Simulation summary

At the r2SCAN+rVV10 level, a tetragonal P4mm BaTiO3(001) ferroelectric capacitor with Pt(001) electrodes under short-circuit boundary conditions (17 cation planes thick, ending in TiO2, fcc Pt strained to fit the film, abrupt single-domain model, with Sn in place of all the outermost cations at its top interface, polarized toward the top interface, reached by spontaneous reversal from the opposite polarity, planes counted from the interface that the polarization points away from) (remark: not checked against measurements) shows an out-of-plane polar cation–anion displacement δz in cation plane 7 of 0.18 angstrom, an out-of-plane polar cation–anion displacement δz in cation plane 8 of 0.18 angstrom, an out-of-plane polar cation–anion displacement δz in cation plane 9 of 0.18 angstrom, an out-of-plane polar cation–anion displacement δz in cation plane 10 of 0.18 angstrom, an out-of-plane polar cation–anion displacement δz in cation plane 11 of 0.18 angstrom and an out-of-plane polar cation–anion displacement δz in cation plane 12 of 0.18 angstrom.
At the r2SCAN+rVV10 level, a shorted capacitor of wurtzite Al0.67Sc0.33N (0001) on Pt(111) and under Hf-ended HfN(111) (8 cation planes thick, ordered alloy with zigzag chains of the rarer cation, fcc Pt and rock-salt HfN strained to fit the film, abrupt single-domain model, polarized toward the top interface, planes counted from the interface that the polarization points away from) (remark: not checked against measurements) shows an out-of-plane polar cation–anion displacement δz in cation plane 7 of 0.45 angstrom and an out-of-plane polar cation–anion displacement δz in cation plane 8 of 0.41 angstrom.
According to r2SCAN+rVV10, (0001)-oriented wurtzite Al0.67Sc0.33N between shorted (110)-oriented molybdenum electrodes (8 cation planes thick, ordered alloy with zigzag chains of the rarer cation, bcc Mo strained to fit the film, single domain, with In in place of all the outermost cations at its top interface, polarized toward the top interface, planes counted from the interface that the polarization points away from) (remark: not checked against measurements; an interface reacted) has an out-of-plane polar cation–anion displacement δz in cation plane 7 of 0.50 angstrom and an out-of-plane polar cation–anion displacement δz in cation plane 8 of 0.09 angstrom.
At the r2SCAN+rVV10 level, a shorted capacitor of wurtzite Ga0.67Sc0.33N (0001) between CoAl(110) electrodes (8 cation planes thick, ordered alloy with zigzag chains of the rarer cation, CsCl-type CoAl strained to fit the film, abrupt single-domain model, planes counted from the interface that the polarization points away from) (remark: not checked against measurements; the electrode is strained by up to 6.6%) shows an out-of-plane polar cation–anion displacement δz in cation plane 7 of 0.59 angstrom and an out-of-plane polar cation–anion displacement δz in cation plane 8 of 0.65 angstrom.
At the r2SCAN+rVV10 level, a SrO-terminated SrMoO3(001) top electrode / P4mm BaTiO3(001) / SrO-terminated SrRuO3(001) bottom electrode stack in short circuit (17 cation planes thick, ending in TiO2, cubic perovskite SrRuO3 and cubic perovskite SrMoO3 strained to fit the film, abrupt single-domain model, polarized away from the top interface, reached by spontaneous reversal from the opposite polarity, planes counted from the interface that the polarization points away from) (remark: not checked against measurements) shows an out-of-plane polar cation–anion displacement δz in cation plane 7 of 0.13 angstrom, an out-of-plane polar cation–anion displacement δz in cation plane 8 of 0.11 angstrom, an out-of-plane polar cation–anion displacement δz in cation plane 9 of 0.13 angstrom, an out-of-plane polar cation–anion displacement δz in cation plane 10 of 0.11 angstrom, an out-of-plane polar cation–anion displacement δz in cation plane 11 of 0.13 angstrom and an out-of-plane polar cation–anion displacement δz in cation plane 12 of 0.11 angstrom.
According to r2SCAN+rVV10, (0001)-oriented wurtzite AlN between shorted (111)-oriented aluminum electrodes (12-cation-layer monodomain film, abrupt interfaces, face-centered cubic aluminum strained to match, polarization pointing from the first layer to the last) (remark: not checked against measurements; an electrode reconstructed) has an out-of-plane polar cation–anion displacement δz in cation plane 7 of 0.59 angstrom, an out-of-plane polar cation–anion displacement δz in cation plane 8 of 0.59 angstrom, an out-of-plane polar cation–anion displacement δz in cation plane 9 of 0.59 angstrom, an out-of-plane polar cation–anion displacement δz in cation plane 10 of 0.59 angstrom, an out-of-plane polar cation–anion displacement δz in cation plane 11 of 0.59 angstrom and an out-of-plane polar cation–anion displacement δz in cation plane 12 of 0.62 angstrom.
According to r2SCAN+rVV10, a shorted capacitor of tetragonal (P4mm) BaTiO3 (001) between O-ended IrO2(110) electrodes (11 cation planes thick, ending in TiO2, rutile IrO2 strained to fit the film, abrupt single-domain model, polarity named as it started, planes counted from the interface that the polarization points away from) (remark: not checked against measurements; the film didn't stay uniform, so its phase and any polarization are only the starting ones) has an out-of-plane polar cation–anion displacement δz in cation plane 7 of 0.07 angstrom, an out-of-plane polar cation–anion displacement δz in cation plane 8 of 0.05 angstrom, an out-of-plane polar cation–anion displacement δz in cation plane 9 of 0.07 angstrom, an out-of-plane polar cation–anion displacement δz in cation plane 10 of 0.04 angstrom and an out-of-plane polar cation–anion displacement δz in cation plane 11 of -0.01 angstrom.
At the r2SCAN+rVV10 level, (0001)-oriented wurtzite Al0.67Sc0.33N between shorted (111)-oriented platinum electrodes (8 cation planes thick, ordered alloy with zigzag chains of the rarer cation, fcc Pt strained to fit the film, abrupt single-domain model, with 1 N removed and 1 O added for each outermost cation at its top interface, polarized toward the top interface, planes counted from the interface that the polarization points away from) (remark: not checked against measurements) shows an out-of-plane polar cation–anion displacement δz in cation plane 7 of 0.42 angstrom.